First-principles data

GaHCl⁻ formation by gas-phase elimination of atomic H from GaH2Cl⁻ by ωB97M-V//ωB97X-D3(BJ) (remark: not checked against measurements) → dissociation energy at 0 K 2.01 eV
iridium in Fm-3m, no. 225, In_Ir by DFT-r2SCAN → relaxation volume (216-site supercell) 4.8 Å³, distance from the defect atom to the nearest Ir atom 2.77 Å, Bader charge of the In defect atom 1.04 e